First-principles data

Crystal	Space group	Theory	Result
tetragonal Al3MoRu4	P4/mmm	r²SCAN	partial DOS of Mo 4d states at E_F per eV and Mo atom 0.39; partial DOS of Ru 4d states at E_F per eV and Ru atom 0.41; partial DOS of Al 3p states at E_F per eV and Al atom 0.097
rhombohedral Ag6Mg	R-3m	r²SCAN	partial DOS of Ag 4d states at E_F per eV and Ag atom 0.037
Ag4SnTe5	I4/m	r²SCAN+rVV10	partial DOS of Ag 4d states at E_F per eV and Ag atom 0.17; partial DOS of Sn 5s states at E_F per eV and Sn atom 0.15; partial DOS of Sn 5p states at E_F per eV and Sn atom 0.16; partial DOS of Te 5s states at E_F per eV and Te atom 0.016; partial DOS of Te 5p states at E_F per eV and Te atom 0.75
murchisite (Cr5S6)	P-31c	r²SCAN	partial DOS of Cr 3d states at E_F per eV and Cr atom 0.76; partial DOS of S 3p states at E_F per eV and S atom 0.19
rhombohedral C4S8Ta8V	R-3m	r²SCAN	partial DOS of Ta 5d states at E_F per eV and Ta atom 0.32; partial DOS of V 3d states at E_F per eV and V atom 0.43; partial DOS of C 2p states at E_F per eV and C atom 0.055; partial DOS of S 3p states at E_F per eV and S atom 0.11
orthorhombic AlHf2Si	Amm2	r²SCAN	partial DOS of Hf 5d states at E_F per eV and Hf atom 0.77; partial DOS of Al 3p states at E_F per eV and Al atom 0.14; partial DOS of Si 3p states at E_F per eV and Si atom 0.074
MnRuSi2	Pmma	r²SCAN	partial DOS of Mn 3d states at E_F per eV and Mn atom 1.01; partial DOS of Ru 4d states at E_F per eV and Ru atom 0.23; partial DOS of Si 3p states at E_F per eV and Si atom 0.10
monoclinic AlZn	Cm	r²SCAN	partial DOS of Zn 3d states at E_F per eV and Zn atom 0.012; partial DOS of Al 3p states at E_F per eV and Al atom 0.28
cubic Hf2N4Ta	Fd-3m	r²SCAN	partial DOS of Hf 5d states at E_F per eV and Hf atom 0.78; partial DOS of Ta 5d states at E_F per eV and Ta atom 0.68; partial DOS of N 2p states at E_F per eV and N atom 0.087
rhombohedral Al3Co8Cr4Ge	R-3m	r²SCAN	partial DOS of Cr 3d states at E_F per eV and Cr atom 1.05; partial DOS of Co 3d states at E_F per eV and Co atom 0.31; partial DOS of Al 3p states at E_F per eV and Al atom 0.10; partial DOS of Ge 4s states at E_F per eV and Ge atom 0.027; partial DOS of Ge 4p states at E_F per eV and Ge atom 0.12
hexagonal AlB8Mg2Ta	P6/mmm	r²SCAN	partial DOS of Ta 5d states at E_F per eV and Ta atom 0.67; partial DOS of Al 3p states at E_F per eV and Al atom 0.052; partial DOS of B 2p states at E_F per eV and B atom 0.12
orthorhombic Al4GaTi	Cmc2_1	r²SCAN	partial DOS of Ti 3d states at E_F per eV and Ti atom 1.38; partial DOS of Ga 4s states at E_F per eV and Ga atom 0.039; partial DOS of Ga 4p states at E_F per eV and Ga atom 0.22; partial DOS of Al 3p states at E_F per eV and Al atom 0.20
monoclinic La7PdRh4	Cm	r²SCAN	partial DOS of La 5d states at E_F per eV and La atom 0.78; partial DOS of La 4f states at E_F per eV and La atom 0.074; partial DOS of Rh 4d states at E_F per eV and Rh atom 0.14; partial DOS of Pd 4d states at E_F per eV and Pd atom 0.059
BaAgAl2	R-3m	r²SCAN	partial DOS of Ba 5d states at E_F per eV and Ba atom 0.66; partial DOS of Ag 4d states at E_F per eV and Ag atom 0.049; partial DOS of Al 3p states at E_F per eV and Al atom 0.38
tetragonal Fe4GeNi2Si	P-4m2	r²SCAN	partial DOS of Fe 3d states at E_F per eV and Fe atom 0.38; partial DOS of Ni 3d states at E_F per eV and Ni atom 0.55; partial DOS of Ge 4s states at E_F per eV and Ge atom 0.036; partial DOS of Ge 4p states at E_F per eV and Ge atom 0.23; partial DOS of Si 3p states at E_F per eV and Si atom 0.23
Sb2Se	P2/m	r²SCAN+rVV10	partial DOS of Sb 5s states at E_F per eV and Sb atom 0.048; partial DOS of Sb 5p states at E_F per eV and Sb atom 0.36; partial DOS of Se 4p states at E_F per eV and Se atom 0.20
orthorhombic Ge3Pd5Y2	Cmc2_1	r²SCAN	partial DOS of Y 4d states at E_F per eV and Y atom 0.48; partial DOS of Pd 4d states at E_F per eV and Pd atom 0.23; partial DOS of Ge 4s states at E_F per eV and Ge atom 0.031; partial DOS of Ge 4p states at E_F per eV and Ge atom 0.43
tetragonal Fe2Nb8PdSb4	I-42m	r²SCAN	partial DOS of Nb 4d states at E_F per eV and Nb atom 0.50; partial DOS of Fe 3d states at E_F per eV and Fe atom 0.65; partial DOS of Pd 4d states at E_F per eV and Pd atom 0.073; partial DOS of Sb 5s states at E_F per eV and Sb atom 0.005; partial DOS of Sb 5p states at E_F per eV and Sb atom 0.054
trigonal CoCu	P3m1	r²SCAN	partial DOS of Co 3d states at E_F per eV and Co atom 0.62; partial DOS of Cu 3d states at E_F per eV and Cu atom 0.11
monoclinic AlFe6Zn2	C2/m	r²SCAN	partial DOS of Fe 3d states at E_F per eV and Fe atom 0.56; partial DOS of Zn 3d states at E_F per eV and Zn atom 0.021; partial DOS of Al 3p states at E_F per eV and Al atom 0.32
cubic AgCo4Se8	F-43m	r²SCAN	partial DOS of Ag 4d states at E_F per eV and Ag atom 0.26; partial DOS of Co 3d states at E_F per eV and Co atom 0.74; partial DOS of Se 4p states at E_F per eV and Se atom 0.62
Au2GaAl3	P-4m2	r²SCAN	partial DOS of Au 5d states at E_F per eV and Au atom 0.054; partial DOS of Ga 4s states at E_F per eV and Ga atom 0.039; partial DOS of Ga 4p states at E_F per eV and Ga atom 0.35; partial DOS of Al 3p states at E_F per eV and Al atom 0.30
Bi4Pd6O19	I23	r²SCAN	partial DOS of Bi 6s states at E_F per eV and Bi atom 0.24; partial DOS of Bi 6p states at E_F per eV and Bi atom 0.096; partial DOS of Pd 4d states at E_F per eV and Pd atom 0.62; partial DOS of O 2p states at E_F per eV and O atom 0.45
tetragonal SiTiZn2	P4/mmm	r²SCAN	partial DOS of Ti 3d states at E_F per eV and Ti atom 0.73; partial DOS of Zn 3d states at E_F per eV and Zn atom 0.009; partial DOS of Si 3p states at E_F per eV and Si atom 0.097
monoclinic AlFe2Pd8	C2/m	r²SCAN	partial DOS of Fe 3d states at E_F per eV and Fe atom 0.82; partial DOS of Pd 4d states at E_F per eV and Pd atom 0.29; partial DOS of Al 3p states at E_F per eV and Al atom 0.34
orthorhombic RuV3	Immm	r²SCAN	partial DOS of V 3d states at E_F per eV and V atom 0.64; partial DOS of Ru 4d states at E_F per eV and Ru atom 0.22
Y4IrTeSe2	P2/m	r²SCAN+rVV10	partial DOS of Y 4d states at E_F per eV and Y atom 0.69; partial DOS of Ir 5d states at E_F per eV and Ir atom 0.17; partial DOS of Te 5s states at E_F per eV and Te atom 0.007; partial DOS of Te 5p states at E_F per eV and Te atom 0.075; partial DOS of Se 4p states at E_F per eV and Se atom 0.067
tetragonal GaIrMn2	P4/mmm	r²SCAN	partial DOS of Mn 3d states at E_F per eV and Mn atom 0.41; partial DOS of Ir 5d states at E_F per eV and Ir atom 0.45; partial DOS of Ga 4s states at E_F per eV and Ga atom 0.12; partial DOS of Ga 4p states at E_F per eV and Ga atom 0.23
hexagonal Al9BaFe2	P6/mmm	r²SCAN	partial DOS of Ba 5d states at E_F per eV and Ba atom 0.20; partial DOS of Fe 3d states at E_F per eV and Fe atom 1.06; partial DOS of Al 3p states at E_F per eV and Al atom 0.30
tetragonal Ni2Pu2Sn	P4/mbm	r²SCAN	partial DOS of Pu 6d states at E_F per eV and Pu atom 0.42; partial DOS of Pu 5f states at E_F per eV and Pu atom 2.15; partial DOS of Ni 3d states at E_F per eV and Ni atom 0.43; partial DOS of Sn 5s states at E_F per eV and Sn atom 0.019; partial DOS of Sn 5p states at E_F per eV and Sn atom 0.28
EuNiAs2	Cmcm	r²SCAN	partial DOS of Eu 5d states at E_F per eV and Eu atom 0.20; partial DOS of Eu 4f states at E_F per eV and Eu atom 0.54; partial DOS of Ni 3d states at E_F per eV and Ni atom 0.47; partial DOS of As 4s states at E_F per eV and As atom 0.039; partial DOS of As 4p states at E_F per eV and As atom 0.26
CaSc3Cu8	P3m1	r²SCAN	partial DOS of Ca 3d states at E_F per eV and Ca atom 0.51; partial DOS of Sc 3d states at E_F per eV and Sc atom 1.10; partial DOS of Cu 3d states at E_F per eV and Cu atom 0.13